{"compound": "zircon-type holmium orthophosphate", "method": "r2SCAN+D4", "remark": "the highest of several in any direction", "LO phonon at Γ [cm⁻¹]": 1194}